Computed values

Sr-Pt-Ag-Sn compound Sr2Pt3AgSn4 (P-4m2), Pd dopant on a Pt site (Pd(Pt)) (4-fold site), 1 out of 12 | DFT-HSE06 | energy of substitution: 0.04 eV